DFT results

- MgCd₄HgSeS₅ (space group Cm, monoclinic): SevenNet-0 (machine-learned potential) energy of formation -0.67 eV per atom
- Ir₅CoAl₆ (space group Cmmm, orthorhombic): PET-OMat-S (machine-learned potential) volume 13.4 Å³ per atom